Simulation summary

crystal  symmetry  theory  X-ray linear dichroism (XLD) at the oxygen K edge [Mb]  Bethe-Salpeter exciton binding energy Eb of the first O 1s absorption peak [eV]
huntite-type YGa3(BO3)4  R32, No. 155  BSE on r²SCAN  2.28  1.0
HfSnO4  P2/c, No. 13  BSE on r²SCAN  1.35  0.2
Sr4Cu2O7  P21/c, No. 14  BSE on r²SCAN  3.86  1.6
SrCeO3  Pnma  BSE on r²SCAN  1.12  1.0
scheelite-type PbMoO4  -  BSE on r²SCAN  0.59  1.8
Tl3BO3  P63/m, No. 176  BSE on r²SCAN  1.91  -0.5
Ca4Bi2O  I4/mmm, No. 139  BSE on r²SCAN  3.33  -0.7
MgSn(BO3)2  R-3, No. 148  BSE on r²SCAN  2.25  1.7